Simulation summary

* bare iridium (111) substrate, band of the antisymmetric deformation of CH3 bonded to N (the higher in wavenumber of 2 such; 2 modes per cell) at the reacting site before the step SiMe3* → SiMe2* + Me* (earlier: SiMe3(NMe2) dissociates at its bond to NMe2), lateral cell size 1.0 nm²: DFT-PBEsol (remark: such values missed their lab check in r2SCAN+rVV10) intensity-weighted ⟨ν̃_harm⟩ 1399 1/cm
* baddeleyite-type HfO2, Al–Si complex (Al_Hf–Si_Hf), charge 0, spin 1/2, about C1 symmetry, nucleus: Hf with 7 O at 2.02 to 2.29 Å, 2.15 Å from the atom with the most spin: r2SCAN on HSE06 geometries (remark: a lower, rearranged state exists) spin density integrated over the atom's Voronoi cell -0.004 electrons
* crystalline Si3Ge (P-4m2) with 7.5×10²⁰ cm⁻³ of Mg impurities at 2.08% Si-site occupancy, long-range-ordered alloy, q = 0 dopant with periodic images, nearest neighbors 2 Si and 2 Ge, r2SCAN lattice of the undoped host, site point group mm2, no SOC: LAK on r2SCAN geometries (remark: not checked against measurements; its carriers are neither clearly free nor bound) CBM shift upon doping, with host-core alignment 0.059 eV, conduction-band-edge spectral weight after doping 92 %, Mg character at the bottom of the conduction band 0.4 %, CB edge exchange splitting (minority spin minus majority spin) 0.021 eV
* in-plane S diffusion in the Σ5 (310)/[001] symmetric tilt GB of BCC Mo: DFT (r2SCAN) (remark: this method missed its lab check) diffusion barrier of the S interstitial or interstitialcy along [001] 1.34 eV, diffusion barrier of the S interstitial or interstitialcy along [1-30] 1.34 eV
* NbB2 [P6/mmm], interstitial Os: DFT (r2SCAN) (remark: not checked against measurements; the ideal crystal is unstable in this method; it pushes an atom of B off its site) solution energy of Os relative to bulk Os 7.36 eV
* bond cleavage in adsorbed PF3 yielding PF2* + F* on the Mo/Si termination of tetragonal MoSi2(110): RPBE//rev-vdW-DF2 activation energy from the adsorbed reactant 0.87 eV, ETS relative to the gas-phase reactant -0.29 eV
* free-standing (100) slab of polar orthorhombic (Pca21) Hf0.5Zr0.5O2 with 6 cation layers, polarization parallel to c, Hf–Zr alternating plane stacking, 1 by 2 cell, uncovered surfaces, 1 Ca for Hf with 1 O vacancy per 51 Å² of cell area, dopants mid-slab: r2SCAN+rVV10 (remark: not checked against measurements; the doped film is only metastable) mean CN_eff(Ca) 6.1, average bond length d_avg at the Ca site 2.280 Å, average Bader effective charge of Ca 1.58 e, smallest separation between calcium and a vacant oxygen site 2.26 Å, mean Δ(bond vector) far from dopants 0.09 Å
* heavily Ta-doped α-Ga2O3 (R-3c), [Ta] = 6.5×10²⁰ cm⁻³ (1.56% of Ga sites), neutral-dopant supercell, cell held at the pristine r2SCAN lattice, point symmetry 1 at the site, spin-orbit coupling omitted: TASK on r2SCAN geometries (remark: not checked against measurements; another form is close in energy, and other methods may prefer it; dopant states pin the Fermi level, so the carrier count is an estimate) Ta character at the bottom of the conduction band 0.5 %, CB edge exchange splitting (minority spin minus majority spin) 0.013 eV
* H/Ge(110), reaction Si(SiH3)4(g) + H* → Si(SiH3)3* + SiH4(g) (exchange with a surface group; the two bonds swap partners) at a surface Ge atom, 1.36 nm² slab cell: r2SCAN+rVV10 new Si-Ge bond length in the product 2.43 Å
* single Zn atom adsorbed at a close-packed step of Ag(100): transition-state theory on RPBE with r2SCAN+rVV10's prefactor (remark: the same calculation in r2SCAN+rVV10 missed its lab check on barriers) Γ_hop per path for step descent at 25 °C 1.8e+09 s⁻¹, Γ_hop per path for step descent at 100 °C 8.9e+09 s⁻¹, Γ_hop per path for step descent at 250 °C 5.5e+10 s⁻¹, Γ_hop per path for step descent at 400 °C 1.5e+11 s⁻¹
* O vacancy near the interface of amorphous HfO2 on single-layer MoS2, 3.0 Å from interface 2 in a-HfO2, coordinated by 4 Hf: TASK (remark: one site in one model; one charge is only metastable; the same calculation in HSE06 missed its lab check) Et − EV (+1/0, ML MoS2) 2.77 eV
* AuAl2 [Fm-3m, No. 225], one S atom captured by the Al monovacancy, S coordinated by 4 Au and 6 Al, vacancy formation energy included, S referenced to S2 gas and removed Al to elemental Al: DFT (r2SCAN) (remark: not checked against measurements) solution energy E_sol excluding zero-point energy 1.01 eV, heat of solution with zero-point correction 1.02 eV
* Si, Bi–Si complex (Bi_Si–Si_i), total magnetic moment 0 μB for q = +1 and 1 μB for q = 0, metastable configuration at q = +1: HISS (remark: it has rearranged away from the named sites; such values missed their lab check) photoluminescence linewidth at 0 K for recombination of a conduction-band electron with the defect in charge state +1 0.06 eV, spectral width of the emission at T = 0 K (h⁺ capture, initial q = 0) 0.05 eV
* wurtzite GaN with 16.7% Ca and 8.33% Nb on the cation sublattice, cell relaxed to zero stress, single Ga36Ca8Nb4N48 SQS, lowest-energy polarization inversion path found with no imposed uniformity, 48 f.u.: r2SCAN+rVV10 (remark: not checked against measurements) activation barrier for ferroelectric switching 85.1 meV per formula unit
* (0001)-oriented AlN with three-quarters of a monolayer of fluorine atoms, referenced to the topmost aluminum layer, B atom (bonded to 3 Cl, and to F of the surface) of intact adsorbed BCl3, θ = 1.00 nm⁻²: PBEsol ΔSCF on r2SCAN+rVV10 geometries (remark: not checked against measurements; the slab has an unscreened polarization field; a bond of the surface opens) B 1s CLS relative to B coordinated to 3 Cl in an isolated BCl3 molecule 0.42 eV
* Hf(MeCp)2 adsorbed on Si-terminated HfSi(210) (axes b < c < a): rev-vdW-DF2 nearest surface Si distance from adsorbate Hf 2.71 Å, shortest Hf-Hf bond length at the adsorbate/surface interface 3.62 Å, nearest surface Hf distance from adsorbate C 2.64 Å, nearest surface Hf distance from adsorbate H 2.20 Å, d_max(Hf-C) within the adsorbate 2.58 Å, longest intra-adsorbate C-C bond length 1.50 Å
* AbbA-BccB-CaaC-BccB-stacked 4-layer GaS, registry given bottom first, anions in caps: rev-vdW-DF2 (remark: not checked against measurements) VBM relative to the vacuum level above -5.906 eV, conduction band minimum relative to the top vacuum level -4.174 eV
* a shorted capacitor of wurtzite AlN (0001) between Pt(111) electrodes, 8 cation planes thick, fcc Pt strained to fit the film, abrupt single-domain model, with 1/3 N added for each outermost cation at its top interface, polarized toward the top interface: PBEsol on r2SCAN+rVV10 geometries (remark: not checked against measurements; an electrode reconstructed) out-of-plane electric field in the film (negative when opposite to the polarization) -2.4 MV/cm
* W [Im-3m, No. 229], ordered substitutional alloy with Zr occupying 1/16 of the W sites, charge-neutral W15Zr cell with Pm-3m symmetry, uniaxial tensile loading along [100], all other stress components relaxed to zero: RPBE (remark: not checked against measurements; earlier instabilities weren't tested) tensile σ_ideal (first true-stress peak) 26.4 GPa, nominal tensile strain at the stress maximum 15 %, relative change in ideal tensile strength (ITS) compared with the undoped material -3.6 %
* 4H-SiC, B–F complex (B_C–F_i), polytype 4H, total charge Q = +2, local symmetry Cs: PBEsol at r2SCAN's lattice B–F bond length at the defect 1.405 Å
* α-quartz SiO2(0001) with 9.7 F per nm², after adsorbing 5.6 HF per nm², 1.44 nm² cell: HSE06//r2SCAN+rVV10 (remark: a rebuilt layer, which a real surface needn't reach) ΔE_vac vs. the unmodified surface (referenced to the potential deep in the slab) 0.29 eV
* CoAl [Pm-3m, No. 221], sheared along [1-11] on (110), cell otherwise free to relax: DFT (r2SCAN) (remark: run without spin, though a magnetic state lies lower at the highest stress) minimum acoustic wave modulus ρv_min² (21% shear strain) 17.4 GPa
* a shorted capacitor of wurtzite Al0.67Sc0.33N (0001) between Pt(111) electrodes, 8 cation planes thick, ordered alloy with zigzag chains of the rarer cation, fcc Pt strained to fit the film, abrupt single-domain model, polarized from bottom to top, with one added H atom in the layer of cation plane 5 from the bottom, one per 55 Å², neutral cell: PBEsol with a finer k-mesh on r2SCAN+rVV10 geometries (remark: not checked against measurements) incorporation energy of the added H relative to H2 at 0 K, uncorrected 0.42 eV
* one Ar atom on free-standing graphene with a divacancy whose 4 rim atoms each carry one H: transition-state theory on RPBE-D3(0) on r2SCAN+rVV10 geometries (remark: not checked against measurements; rough, by a factor of ten or more; no tunnelling) log10(k/s⁻¹) for crossing the permeation barrier, per pore, from the gas at 1 bar and 25 °C -95.6, log10(k/s⁻¹) for crossing the permeation barrier, per pore, from the gas at 1 bar and 400 °C -39.2
* amorphous multicomponent oxide with In, Ga and Zn cations in a mole ratio of 1:4:1, Zn atom (bonded to 4 O; 2.91 Å from the defect) at an O vacancy with one H 2.0 Å away (charge -1; as H on metal; the missing O was bonded to 1 In and 2 Ga; the metals nearest to the vacant site are Ga at 1.5 Å, In at 1.6 Å, Ga at 2.3 Å, Ga at 3.3 Å and Zn at 3.6 Å): DFT (r2SCAN) (remark: such values missed their lab check; a learned potential made the glass; metals trap two of the electrons, and in HSE06 such forms are almost never as stable as charge +1) C_Q(⁶⁷Zn) -21.9 MHz, asymmetry parameter η of the electric field gradient tensor 0.76
* TiSi2 [Fddd, No. 70], freestanding 0.62 nm thick membrane with (010) surface orientation, made, a the smallest lattice constant and c the largest, thickness 9 atomic layers, Si outermost on each face with the cut 0.72 Å above the next Ti layer, ordered one-sided adsorption of 4.9 N atoms per square nanometer on top: RPBE on rescaled r2SCAN geometries (remark: not checked against measurements; partly reconstructed from the ideal cut) [E(slab + n N) − E(slab) − (n/2) E(N2)]/n without ZPE -0.21 eV
* gas-phase reaction Cu(nacnac)(NH3) → Cu(nacnac) + NH3, nacnac: N,N'-dimethyl-2,4-pentanediiminato: a collision-limit estimate on CCSD(T)//PBE0-D3(BJ) (remark: not checked against measurements) upper limit of log10 k∞ (k∞ in s⁻¹) at 200 °C 9.4, upper limit of log10 k∞ (k∞ in s⁻¹) at 300 °C 10.7, upper limit of log10 k∞ (k∞ in s⁻¹) at 400 °C 11.6
* clean (100) facet of the cubic polymorph of TaN (distorted structure), N atom (bonded to N, and to 2 Ta of the surface) of intact adsorbed N2, θ = 0.65 nm⁻²: PBEsol ΔSCF on r2SCAN+rVV10 geometries (remark: not checked against measurements; the thin slab distorts; the surface is metastable, as it has a lower form; the slab is probably too thin, so it may be 0.4 eV off) N 1s XPS BE shift (ref. N bonded to N in N2 gas, adsorbate-free surface WF added) -7.46 eV
* gas-phase ligand exchange PtH(CH3)2Cp + AlH3 → PtH2(CH3)Cp + AlH2(CH3): PW6B95-D3(BJ)//ωB97X-D3(BJ) (remark: not checked against measurements) enthalpy of reaction at 298 K -64.1 kJ mol⁻¹
* bare Co(0001) slab, Co atom (in C5H5Co; bonded to 5 C, and to 3 Co of the surface) of the adsorbed product of the step Co(C5H5)(CO)* → Co(C5H5)* + CO* (earlier: CoCp(CO)2 dissociates at its bond to CO), θ = 1.19 nm⁻²: r2SCAN ΔSCF on r2SCAN+rVV10 geometries (remark: its lab check passed, but had no case like this; the product may have lower forms; about the mean of a spin-split line; less sure for a transition metal in a compound) Co 2p3/2 BE shift from the substrate signal 0.06 eV, initial-state term of ΔEB(Co 2p3/2) relative to the substrate line -0.12 eV, Co 2p3/2 final-state shift vs. the substrate line 0.18 eV
* Ru [P6_3/mmc, No. 194], vacancy-trapped argon, nearest neighbors of Ar: 12 Ru: r2SCAN+rVV10 on rescaled r2SCAN geometries (remark: not checked against measurements; the small cell strains the interstitial, raising its energy) interstitial Ar–vacancy binding energy without zero-point correction (positive = attractive) 8.23 eV, Ar–vacancy binding energy (relative to interstitial Ar, positive for attraction, with r2SCAN ZPE correction) 8.28 eV
* amorphous In-Ga-O with In:Ga = 1:5, Ga atom (neighbours O at 1.78, 1.91 and 1.92 Å; H at 1.59 Å; nearest metal Ga at 2.97 Å; 1.59 Å from the defect) at an O vacancy holding one H (charge +1; as H on metal; the missing O was bonded to 4 Ga; nearest metals Ga at 1.9 Å, Ga at 2.2 Å, Ga at 2.3 Å, Ga at 2.5 Å and Ga at 3.3 Å): DFT (r2SCAN) (remark: not checked against measurements; a learned potential made the glass; without the cell's charged background, about 0.2 eV higher per unit of positive charge; with the core hole its sign may differ) Ga 1s BE shift (initial state only) vs. mean Ga BE of the defect-free film 0.08 eV, initial-state ΔBE(Ga 1s) vs. the same atom without the defect -0.11 eV